{"formula": "tetragonal Ir3Yb5", "sg": "P4/ncc, #130", "xc": "r2SCAN", "N(EF) [per eV per atom]": 2.55}
{"formula": "trigonal Al7La2", "sg": "P-3m1, #164", "xc": "r2SCAN", "N(EF) [per eV per atom]": 0.34}
{"formula": "ScPd2Bi", "sg": "Fm-3m", "xc": "r2SCAN", "N(EF) [per eV per atom]": 0.32}
{"formula": "tetragonal SnMn4Ti5", "sg": "P4/mmm, #123", "xc": "r2SCAN", "N(EF) [per eV per atom]": 0.93}